Compound, Space group, Method, Remark, Effective mass of electrons [mₑ]
LuInNb2O8, Cm, WC, -, 1.35
Sn2As2STe4, P-3m1, r2SCAN+rVV10, -, 0.13
Hg2SiS4, I-4, r²SCAN, -, 0.24
BeAg2SiTe4, I-42m, v2-sregTM, -, 0.29
InGa4Sb2P3, Cm, r²SCAN, -, 0.08
rubidium lanthanum yttrium oxide (Rb2LaYO4), P2/m, LDA, -, 0.61
sodium indium sulfide (NaInS2), P-3m1, WC+SOC, -, 0.18
titanium platinum oxide (TiPtO4), I41md, GGA-PBEsol, -, 0.95
lutetium indium aluminum oxide (LuInAl2O6), P-3m1, mBEEF, -, 0.43
barium magnesium aluminum arsenide (Ba2MgAl2As4), C2/m, r²SCAN, -, 0.33
cesium copper fluoride (Cs3CuF6), P-1, HISS, doubtful, 2.68
sodium yttrium osmium hydride (NaYOsH6), F-43m, r2SCAN+rVV10+SOC, -, 0.69
mercury indium aluminum chloride (Hg2InAlCl4), Cm, GGA-PBEsol, doubtful, 0.61
PbTa2O6 (lead metatantalate), C2/m, LDA+U, -, 0.89
ScIn3GaN5, R3m, GGA-PBEsol, -, 0.10
Ba3OTe2, P-3m1, MS0, -, 0.43